Simulation summary

| Formula | Symmetry | Case | Functional | Result |
|---|---|---|---|---|
| WReTeSe3 | Pmn21 | - | hybrid DFT (HSE06) | DOS near E_F (about ±0.4 eV) 0.320 states/eV per atom |
| TaRhNi4 | F-43m | +1.5% equibiaxial strain in (001) | hybrid DFT (HSE06) | volume per atom 12 Å³ per atom |
| MgMo2O4 | Fd-3m | - | DFT (PBEsol) | calculated bandgap energy 0.0 eV |
| Cd5In2S8 | I-4m2 | - | DFT (PBEsol) | θ_D from elastic constants 218.5 K |